Calculated properties

Formula; System; Method; Remark; O 1s chemical shift in binding energy, referenced to the average of all O sites in the defect-free film [eV]
amorphous indium gallium zinc oxide with an atomic ratio of In:Ga:Zn = 2:3:1; "O atom (neighbours Ga at 1.84 Å (which has 4 O), Zn at 1.90 Å (4 O), In at 2.05 Å (3 O); 2.58 Å from the defect) at an O vacancy holding one H (charge -1; as H on metal; the missing O was bonded to 3 In; nearest metals In at 1.8 Å, In at 2.3 Å, In at 2.5 Å, Zn at 2.9 Å and Ga at 3.0 Å)"; HSE06 ΔSCF on r2SCAN geometries; "not checked against measurements; a learned potential made the glass; metals trap two of the electrons, and in HSE06 such forms are almost never as stable as charge +1; without the cell's charged background, about 0.2 eV higher per unit of positive charge"; -0.24